We ran r2SCAN on the point defect Ge(Al) (next to 3 N) in trigonal In3Al3N4P2 in P3m1 (16.7% Ge) and found that its lattice parameter a is 3.552 Å, its unit-cell edge length c is 17.79 Å, its ⟨d⟩ from the doped site to its 3 NNs is 2.107 Å and its ΔV/V (per-atom volumes) is 1.407 %.
In experiments on PbWO4 (I41/a), a = 5.44, c = 12.01 Å (tetragonal) and the density is 8.28 g/cm³ (tetragonal). We ran PBEsol on scheelite-type lead tungsten oxide in I41/a and found that its lattice parameter a is 5.457 Å, its unit-cell edge length c is 11.94 Å, its density is 8.502 g/cc, its avg. NN distance rNN is 1.925 Å and its shortest nearest-neighbor distance is 1.791 Å.